DFT results

## strontium superoxide in C2/c, monoclinic
r2SCAN meta-GGA results
mean distance from Sr to its 14 nearest neighbours: 2.795 Å